DFT results

| formula | case | functional | remark | result |
|---|---|---|---|---|
| freestanding (011)-oriented ZrO2 thin film 8 cation layers thick, cut from the ferroelectric orthorhombic Pca2_1 phase | polar axis c, at -1.5% biaxial strain, with 1 × (OH⁻ added on the positive face and H⁺ added on the negative face) per 37 Å² cell | r2SCAN+rVV10 | the same calculation in HSE06 missed its lab check; sensitive to the arrangement of H; the k-mesh can miss a band edge | bulk-based ionization potential (IP) of the positive polar face 7.18 eV; IE from the bulk valence band edge (P⁻ face) 6.29 eV |
| gas-phase dissociative ionization e⁻ + SnHMe2 → SnMe2⁺ + H + 2 e⁻ | - | CCSD(T)//ωB97X-D3(BJ) | not checked against measurements | thermochemical reaction threshold ΔE(0 K) 9.69 eV |